DFT results

According to ωB97M-V/SMD//B3LYP-D4 with no outer waters, the neutral complex [Ce(C2O4)(OH)(H2O)4] in water (distorted capped trigonal prismatic, doublet, ligand bound by 2 carboxyl O; ligand, in any protonation state: oxalate) (remark: a structure keeps a stray imaginary mode) has an ε_HOMO of -8.291 eV, an energy of the lowest unoccupied molecular orbital (which may be diffuse) of 0.395 eV, a continuum solvation energy of -425.6 kJ/mol and a magnitude of the dipole moment of 33.25 D.

According to ωB97M-V/SMD//B3LYP-D4 with no outer waters, the [Zr(C2H3O2)(OH)4(H2O)]⁻ anion in water (distorted octahedral, singlet, ligand bound by 1 carboxyl O; ligand, in any protonation state: acetate) has an ε_HOMO of -10.193 eV, an energy of the lowest unoccupied molecular orbital (which may be diffuse) of 0.754 eV, a continuum solvation energy of -304.1 kJ/mol and a dipole moment in the center-of-mass frame of 6.84 D.

According to ωB97M-V/SMD//B3LYP-D4 with no outer waters, the neutral complex [MoO2(C6H5O3)(OH)(H2O)] in water (distorted octahedral, singlet, ligand bound by 1 carbonyl O and 1 phenolic O; ligand, in any protonation state: maltolate) has an ε_HOMO of -8.900 eV, an energy of the lowest unoccupied molecular orbital (which may be diffuse) of 0.078 eV, a continuum solvation energy of -118.4 kJ/mol and a magnitude of the dipole moment of 16.31 D.

According to ωB97M-V/SMD//B3LYP-D4 with no outer waters, aqueous-phase [VO2(H3PO4)(H2O)3]+ (distorted octahedral, singlet, ligand bound by 1 phosphoryl O, protonated at phosphoryl O ×3; ligand, in any protonation state: phosphate) has an ε_HOMO of -10.944 eV, an energy of the lowest unoccupied molecular orbital (which may be diffuse) of -0.427 eV, a continuum solvation energy of -395.8 kJ/mol and a dipole moment in the center-of-mass frame of 16.01 D.

According to ωB97M-V/SMD//B3LYP-D4 with no outer waters, the [Ni(NO3)3(H2O)3]⁻ anion in water (octahedral, triplet, ligand bound by 3 O; ligand, in any protonation state: nitrate) has an ε_HOMO of -10.161 eV, an energy of the lowest unoccupied molecular orbital (which may be diffuse) of 0.689 eV, a continuum solvation energy of -247.6 kJ/mol and a dipole moment in the center-of-mass frame of 10.42 D.

According to ωB97M-V/SMD//B3LYP-D4 with no outer waters, the [TiCl(OH)4]⁻ anion in water (TBPY-5 geometry, singlet spin state) has an ε_HOMO of -9.763 eV, an energy of the lowest unoccupied molecular orbital (which may be diffuse) of 0.690 eV, a continuum solvation energy of -249.0 kJ/mol and a dipole moment in the center-of-mass frame of 1.43 D.

According to ωB97M-V/SMD//B3LYP-D4 with no outer waters, the [Cu(C2H4NO2)2]⁻ anion in water (distorted T-shaped, singlet, ligand bound by 2 amine N and 1 carboxyl O; ligand, in any protonation state: glycinate) has an ε_HOMO of -8.235 eV, an energy of the lowest unoccupied molecular orbital (which may be diffuse) of 0.893 eV, a continuum solvation energy of -398.1 kJ/mol and a dipole moment in the center-of-mass frame of 22.19 D.

At the ωB97M-V/SMD//B3LYP-D4 with no outer waters level, the neutral complex [Pb(SO4)(H2O)3] in water (distorted seesaw, singlet, ligand bound by 1 sulfuryl O; ligand, in any protonation state: sulfate) shows an ε_HOMO of -10.039 eV, an energy of the lowest unoccupied molecular orbital (which may be diffuse) of 0.579 eV, a continuum solvation energy of -275.8 kJ/mol and a magnitude of the dipole moment of 21.54 D.

At the ωB97M-V/SMD//B3LYP-D4 with no outer waters level, C3H7NO3 in an aqueous medium (singlet, protonated at alcohol O and amine N; ligand, in any protonation state: L-serinate) shows an ε_HOMO of -9.999 eV, an energy of the lowest unoccupied molecular orbital (which may be diffuse) of 0.937 eV, a continuum solvation energy of -175.7 kJ/mol and a magnitude of the dipole moment of 13.22 D.

At the ωB97M-V/SMD//B3LYP-D4 with no outer waters level, the [SnF(OH)4(H2O)]⁻ anion in water (singlet octahedral complex) shows an ε_HOMO of -10.469 eV, an energy of the lowest unoccupied molecular orbital (which may be diffuse) of 0.407 eV, a continuum solvation energy of -337.6 kJ/mol and a dipole moment in the center-of-mass frame of 6.95 D.

According to ωB97M-V/SMD//B3LYP-D4 with no outer waters, the aqueous species Cd(C2H3N3)(H2O)5²⁺ (octahedral, singlet, ligand bound by 1 ring N, protonated at ring N; ligand, in any protonation state: 1,2,4-triazole) has an ε_HOMO of -10.599 eV, an energy of the lowest unoccupied molecular orbital (which may be diffuse) of 0.270 eV, a continuum solvation energy of -858.4 kJ/mol and a dipole moment in the center-of-mass frame of 12.12 D.

At the ωB97M-V/SMD//B3LYP-D4 with no outer waters level, the [SnF3]⁻ anion in water (singlet, trigonal-pyramidal structure) shows an ε_HOMO of -9.272 eV, an energy of the lowest unoccupied molecular orbital (which may be diffuse) of 1.210 eV, a continuum solvation energy of -257.5 kJ/mol and a dipole moment in the center-of-mass frame of 7.17 D.

At the ωB97M-V/SMD//B3LYP-D4 with no outer waters level, the neutral complex [Cu(C3H4N2)(OH)] in water (linear, singlet, ligand bound by 1 ring N, protonated at ring N; ligand, in any protonation state: pyrazole) shows an ε_HOMO of -8.969 eV, an energy of the lowest unoccupied molecular orbital (which may be diffuse) of 0.826 eV, a continuum solvation energy of -90.6 kJ/mol and a magnitude of the dipole moment of 11.09 D.

At the ωB97M-V/SMD//B3LYP-D4 with no outer waters level, [MoOF3(OH)2]2− in water (spin-1/2 octahedral complex) shows an ε_HOMO of -8.168 eV, an energy of the lowest unoccupied molecular orbital (which may be diffuse) of 0.928 eV, a continuum solvation energy of -890.2 kJ/mol and a dipole moment in the center-of-mass frame of 4.42 D.

According to ωB97M-V/SMD//B3LYP-D4 with no outer waters, the neutral complex [WOCl(OH)2(H2O)2] in water (distorted octahedral, S = 1/2) has an ε_HOMO of -8.158 eV, an energy of the lowest unoccupied molecular orbital (which may be diffuse) of 0.315 eV, a continuum solvation energy of -150.1 kJ/mol and a magnitude of the dipole moment of 11.79 D.

According to ωB97M-V/SMD//B3LYP-D4 with no outer waters, aqueous [VF6]⁻ (octahedral, singlet) has an ε_HOMO of -13.210 eV, an energy of the lowest unoccupied molecular orbital (which may be diffuse) of -2.510 eV, a continuum solvation energy of -196.4 kJ/mol and a dipole moment in the center-of-mass frame of 0.00 D.